Simulation summary

[r²SCAN] Ba2SrFeN3 (P-3): energy of formation = -0.75 eV/atom
[r²SCAN] Ti4RuGe (P3m1): energy of formation = -0.43 eV/atom
[r²SCAN] Cu2ZrO3 (P-1): energy of formation = -2.03 eV/atom
[r²SCAN] Rb2K2ZrPo4 (Pbcn): energy of formation = -1.05 eV/atom
[r²SCAN] Li2Nb2Fe3CoP4 (P-42m): energy of formation = -0.66 eV/atom
[r²SCAN] ordered K0.5Li1.5TiF6 (R-3c): energy of formation = -3.49 eV/atom
[r2SCAN+rVV10] LaCuSiTe4 (P-1), no spin: energy of formation = -0.65 eV/atom
[r²SCAN] TmCrGe (P-62m): energy of formation = -0.63 eV/atom
[r²SCAN] Ni3Pd4Cu (P4mm): energy of formation = 0.00 eV/atom
[r²SCAN] YAuZn4 (P-6m2): energy of formation = -0.43 eV/atom
[r2SCAN+rVV10] Sn2SbO6 (P-6c2): energy of formation = -1.56 eV/atom
[r²SCAN] Sr2GeO4 (P2_1/c): energy of formation = -2.75 eV/atom
[r²SCAN] Na7VO6 (Pna2_1): energy of formation = -1.88 eV/atom
[r²SCAN] Hf2Fe17 (P6_3/mmc): energy of formation = -0.01 eV/atom
[r²SCAN] Ti2GeWN6 (Cc): energy of formation = -0.89 eV/atom
[r²SCAN] Sr3WCr2MnCu2 (P-3m1): energy of formation = 0.01 eV/atom
[r²SCAN] Ga2HfTaN5 (Pm): energy of formation = -1.08 eV/atom
[r2SCAN+rVV10] NiAs-type TiAs: energy of formation = -1.07 eV/atom
[r²SCAN] Ag2RhHfO5 (C2/m): energy of formation = -1.47 eV/atom
[r2SCAN+U] MnFeF5 (Cmme): energy of formation = -2.73 eV/atom
[PBEsol] HfTa2N4H2 (P-3m1): energy of formation = -1.15 eV/atom
[r2SCAN+rVV10] CrGeI4 (P2/m): energy of formation = -0.43 eV/atom
[r2SCAN+rVV10] ScAlZrSe5 (C2/m): energy of formation = -1.49 eV/atom
[r²SCAN] Y2AgIn2 (P21/m): energy of formation = -0.53 eV/atom
[r²SCAN] V3GeH (P42/mmc): energy of formation = -0.38 eV/atom
[r²SCAN] Zr2Ir3Pt3 (Pmmm): energy of formation = -0.95 eV/atom
[r²SCAN] ScTa3N6 (R3): energy of formation = -1.38 eV/atom
[r²SCAN] Ta8Sn (P-3m1): energy of formation = 0.00 eV/atom
[r²SCAN] Rh3Ge7 (Im-3m): energy of formation = -0.26 eV/atom
[r2SCAN+rVV10] NbNi2As3 (P-6m2): energy of formation = -0.48 eV/atom
[r2SCAN+rVV10] ZrSe4 (P2_1): energy of formation = -0.93 eV/atom
[r²SCAN] Ge3WN4 (P-1): energy of formation = -0.23 eV/atom